DFT results

Task: estimate the MACE-MPA-0 (machine-learned potential) result for the (10-10) face of ordered CuGa0.5Al0.5O2 (P-3m1) (7.6 Å film).
Answer: surface energy σ 0.76 J m-2

Q: What does rigid-ion Morse (force field) give for the (10-10) face of Zn5MgO6 (P31m) (9.7 Å film)?
A: The surface energy σ is 1.28 J m-2.

Task: estimate the revPBE result for the (10-10) face of Hg2Na (P6/mmm) (9.0 Å film).
Answer: surface energy σ 0.65 J m-2

Task: estimate the LDA result for the (11-20) face of B2NP (R3m) (13.0 Å film) (remark: doubtful: it includes the strain energy of another functional's geometry).
Answer: surface energy σ 0.72 J m-2

Task: estimate the PBEsol result for the (100) face of orthorhombic NiTiSi (12.2 Å film).
Answer: surface energy σ 2.96 J m-2

Task: estimate the PET-OMAD-S+D3(BJ) (machine-learned potential) result for the (100) surface of InGa2Al2Sb5 (Imm2) (8.9 Å film).
Answer: surface energy σ 0.77 J m-2

Q: What does EAM (force field) give for the (11-20) face of AlCu2Ni (P3m1) (4.0 Å film)?
A: The surface energy σ is 1.64 J m-2.

Task: estimate the r2SCAN+D3(BJ) result for the (11-20) surface of wurtzite AlAs (P63mc) (10.0 Å film) (remark: doubtful: it includes the strain energy of another functional's geometry).
Answer: surface energy σ 0.93 J m-2

Task: estimate the optB88-vdW result for the (111) face of face-centered cubic Co (8.1 Å film) (remark: doubtful: it includes the strain energy of another functional's geometry).
Answer: surface energy σ 2.45 J m-2
Experimentally, Co (Fm-3m) has a mean surface energy of 2.282 J/m² (high temperature, near melting point).

Q: What does PET-OMat-S (machine-learned potential) give for the (110) face of Ga2TaScAs2 (F222) (6.6 Å film)?
A: The surface energy σ is 0.92 J m-2.

Task: estimate the PBE+D3(BJ) result for the (11-20) face of Al2NP (R3m) (8.6 Å film) (remark: doubtful: it includes the strain energy of another functional's geometry).
Answer: surface energy σ 0.74 J m-2

Q: What does LDA give for the (101) face of Fe2SrAs2 (I4/mmm) (11.3 Å film) (remark: doubtful: it includes the strain energy of another functional's geometry)?
A: The surface energy σ is 1.59 J m-2.

Q: What does MACE-MPA-0 (machine-learned potential) give for the (110) surface of CeHfN2 (P4/mmm) (9.5 Å film)?
A: The surface energy σ is 0.76 J m-2.

Task: estimate the rSCAN result for the (11-20) face of Ga2CaSb2 (R-3m) (4.4 Å film) (remark: doubtful: it includes the strain energy of another functional's geometry).
Answer: surface energy σ 0.52 J m-2

Q: What does PBE give for the (11-20) face of Sn2CGe (P3m1) (7.9 Å film)?
A: The surface energy σ is 0.35 J m-2.

Task: estimate the PBEsol+D3(BJ) result for the (11-20) surface of CdHgSeTe (P3m1) (4.5 Å film) (remark: doubtful: it includes the strain energy of another functional's geometry).
Answer: surface energy σ 0.43 J m-2

Q: What does r2SCAN give for the (11-20) surface of CuGaTe2 (R-3m) (4.0 Å film) (remark: doubtful: it includes the strain energy of another functional's geometry)?
A: The surface energy σ is 0.08 J m-2.

Q: What does PBEsol give for the (10-10) face of SnIn (P63/mmc) (15.9 Å film) (remark: doubtful: it includes the strain energy of another functional's geometry)?
A: The surface energy σ is 0.51 J m-2.

Task: estimate the PW91 result for the (110) face of NiPt2Co (Pmmm) (8.6 Å film) (remark: doubtful: it includes the strain energy of another functional's geometry).
Answer: surface energy σ 1.82 J m-2

Q: What does WC give for the (10-10) surface of HfNi2Sb (P63/mmc) (10.8 Å film) (remark: doubtful: it includes the strain energy of another functional's geometry)?
A: The surface energy σ is 2.24 J m-2.

Task: estimate the PBE result for the (010) surface of NbRu3Al2 (Cmmm) (12.7 Å film) (remark: doubtful: it includes the strain energy of another functional's geometry).
Answer: surface energy σ 2.12 J m-2

Q: What does MACE-MPA-0 (machine-learned potential) give for the (100) face of WHfTe8 (P422) (13.0 Å film)?
A: The surface energy σ is 0.09 J m-2.

Task: estimate the r2SCAN result for the (010) face of ordered In0.25Ga0.5Al0.25P (Cm) (9.8 Å film).
Answer: surface energy σ 0.76 J m-2

Q: What does rigid-ion Morse (force field) give for the (0001) face of ilmenite-type SnZnO3 (R-3) (18.7 Å film)?
A: The surface energy σ is 0.87 J m-2.